HSE06 gives the vacancy-H pair (V_{Ti}–H_{i}) in rutile (titania) (remark: sensitive to the host's soft mode) a M_tot (q = -3) of 0 μB.
r2SCAN with HSE06 band edges predicts that O substituting for P (O_{P}) in tetragonal Ca4GeP4 [P42/nmc, #137] (growth conditions giving the lowest defect formation energy) has a formation energy E_f of the defect with charge +1 for a Fermi level at the top of the valence band of 1.07 eV, a formation energy E_f of the defect with charge 0 for a Fermi level at the top of the valence band of 1.65 eV and a formation energy E_f of the defect with charge -1 for a Fermi level at the top of the valence band of 2.36 eV.
r²SCAN gives the dilute limit of Mn doping in hexagonal ThPtGa [P-62m, #189] (remark: it replaces Ga) a dissolution enthalpy under solute-saturated conditions of 0.14 eV, a change in volume on solute incorporation of 1.8 Å³ per solute atom and a solute magnetic moment of 4.2 μB.
r2SCAN+rVV10 gives the (010) surface of orthorhombic PbSn3Te4 [Cmmm, #65] (Sn2Te2-terminated, with PbSnTe2 beneath, from the bulk band edges) an E_vac − E_VBM of 3.97 eV.
r2SCAN with HSE06 band edges predicts that a La vacancy (V_{La}) in triclinic lanthanum disilicate [P1, #1] (1a (0.06, 0.53, 0.48)) has a number of singly occupied orbitals in the +1 charge state of 0.00, a number of singly occupied orbitals in the 0 charge state of 1, a number of singly occupied orbitals in the -1 charge state of 0.00, a number of singly occupied orbitals in the -2 charge state of 1 and a number of singly occupied orbitals in the -3 charge state of 0.00.
HSE06 predicts that the random-alloy phase of Sc0.125Y0.875AlO3 [Pnma, #62] has a calculated band-gap energy of 6.65 eV.
r2SCAN+rVV10 with HSE06 band edges gives C on P's site in Sr2AlGeP [P21/m] a number of singly occupied orbitals in the 0 charge state of 1 and a number of singly occupied orbitals in the -1 charge state of 0.00.
r²SCAN gives the (101) surface of Hf2Co2Ir2GaAl [P-4m2] (ending in half a plane of Co over GaAl and, on the other side, ending in half a plane of Co over 2 Hf) a mean E_surf of 2.32 J m⁻² and an isotropic part of the mean tensile surface stress of 1.8 N/m.